Simulation summary

We ran GGA-PBEsol on Br2 Li4 O1 (I4/mmm, No. 139) and found that its computed smallest direct gap is 4.766 eV.
We ran PBE0 on vanadium substituting for chromium (site 2 of 2) in Ca1 Cr2 Se4 (P2/m, No. 10) (1 in every 8 substituted) and found that its net spin moment of the cell is 23 μB and its largest spin moment on one atom is 3.169 μB.
We ran GGA-PBEsol on the (001) facet of Ca1 F4 Mg1 (C2/c, No. 15) (film 7.8 angstroms in thickness) and found that its electron affinity is 1.44 eV.
We ran GGA-PBEsol on Au6 Ba1 Si8 (R-3, No. 148) and found that its density of states within about 0.4 eV of the Fermi level is 0.350 states/eV per atom.
When a neutral interstitial nitrogen atom (N_i) in Ga1 Zn2 (I4/mmm, No. 139) (cell size N_atoms = 27) is calculated with GGA-PBEsol, the density of states within about 0.4 eV of the Fermi level is 0.266 states/eV per atom.
We ran HSE06 hybrid DFT on WMo2Cr (P4mm) and found that its density of states within about 0.4 eV of the Fermi level is 0.386 states/eV per atom.
We ran GGA-PBEsol on a neutral interstitial hydrogen atom (H_i) in N2 Sc3 (P-3m1, No. 164) (Sc-rich limit, 35-atom supercell) and found that its defect formation energy is -0.88 eV.
We ran r2SCAN meta-GGA on the (110) facet of Au1 La3 Zn2 (P4/mmm, No. 123) (film 7.9 angstroms in thickness) (remark: doubtful) and found that its density of states within about 0.2 eV of the Fermi level is 1.021 states/eV per atom.